Simulation summary

- InGaZnO$_{4}$ (amorphous), O atom (bonded to 3 In and 1 Ga; 3.34 Å from the defect) at an O vacancy holding two H (charge +2; as one H on metal and a hydroxyl; the missing O was bonded to 3 In; nearest metals In at 2.0 Å, In at 2.1 Å, In at 2.3 Å, Zn at 3.1 Å and In at 3.2 Å): LAK on r²SCAN geometries (remark: such values missed their lab check; a learned potential made the glass) ¹⁷O quadrupole coupling C_Q (eQV_zz/h) 2.53 MHz